Compound	Space group	Functional	Remark	Mixing energy relative to Ti8Al2C3N3 and Ti8V2C3N3 in the P3m1 structure [meV/atom]
Ti8AlVC3N3	No. 156	DFT (PBEsol)	doubtful: it includes the strain energy of another functional's geometry	0.207